DFT results

1. AlCoY<sub>3</sub>S<sub>7</sub> (P6<sub>3</sub>): PBEsol+DMFT maximum PM-phase persistent d-shell moment 0.826 Bohr magnetons, max. d-shell μ<sub>inst</sub> 1.483 Bohr magnetons
2. Zn<sub>4</sub>Pt<sub>2</sub>Ba (P4<sub>2</sub>/mnm), (100) surface, 11.8 Å film: HSE06 hybrid DFT calculated bandgap 0.0 eV
3. Al<sub>2</sub>In<sub>3</sub>As<sub>2</sub>Sb<sub>3</sub> (Cm): r2SCAN meta-GGA lattice parameter along the a axis 7.590 Å, lattice parameter b 4.389 Å, cell length c 18.27 Å
4. Al<sub>3</sub>Ga<sub>3</sub>Y<sub>2</sub> (R-3m), neutral Y-on-Ga antisite, 32-atom cell: r2SCAN meta-GGA N(E) within ~0.4 eV of E<sub>F</sub> 0.351 states/eV per atom
5. Hf3Mo2Pd (Cmmm), neutral Hf vacancy (14-fold site), 24-atom cell: HSE06 hybrid DFT N(E) within ~0.4 eV of E<sub>F</sub> 0.659 states/eV per atom
6. Ni3Sn2Sb (Cmcm), (110) surface, 17.7 Å film: BEEF-vdW N(E) within ~0.2 eV of E<sub>F</sub> 0.572 states/eV per atom
7. Au<sub>4</sub>MnHf (P4/mmm): HSE06 hybrid DFT N(E) within ~0.2 eV of E<sub>F</sub> 0.274 states/eV per atom, spin polarisation in the vicinity of the Fermi level 27.79 %, maximum site-projected spin moment 4.435 Bohr magnetons
8. La6PtSe3S2 (P-1), neutral La vacancy (next to 2 Pt, 1 S and 3 Se), 36-atom cell, from the pure elements: BEEF-vdW (remark: doubtful: it includes the strain energy of another functional's geometry) E<sub>form</sub> 2.6 eV
9. In<sub>2</sub>AuNi<sub>3</sub> (P-6m2), neutral In vacancy (9-fold site), 36-atom cell, from the pure elements: r2SCAN meta-GGA E<sub>form</sub> 3.0 eV
10. GaIn<sub>2</sub>P<sub>3</sub> (P2<sub>1</sub>), Cd incorporated on the In sublattice (site 2 of 2), 1 in 8: HSE06 hybrid DFT calculated largest gap near E<sub>F</sub> 1.365 eV, calculated HOMO-LUMO gap 0.000 eV
11. Ni<sub>2</sub>Nb<sub>3</sub> (I4/mmm), (110) surface, 9.0 Å film: r2SCAN meta-GGA N(E) within ~0.2 eV of E<sub>F</sub> 1.095 states/eV per atom
12. SrIr2As2 (I4/mmm), (100) surface, 8.1 Å film: HSE06 hybrid DFT work function Φ 3.9 eV
13. Hf<sub>2</sub>Se, (0001) film, about 12 Å thick, with Zr for the outermost Hf: HSE06 hybrid DFT N(E) within ~0.2 eV of E<sub>F</sub> 0.909 states/eV per atom
14. ScSrAs (P4/nmm), (100) surface, 6.4 Å film: HSE06 hybrid DFT (remark: doubtful) electron affinity χ 2.9 eV
15. Sn<sub>4</sub>Pb<sub>4</sub>Se<sub>2</sub>SbTe<sub>5</sub> (Cm), far pair: r2SCAN meta-GGA (remark: doubtful: the cell may not be fully relaxed) E<sub>int</sub> of the pair (< 0 for attraction) 0.225 eV
16. Mn<sub>2</sub>MgF<sub>6</sub> (R-3): DFT (PBEsol) net spin moment 1.1 μB per atom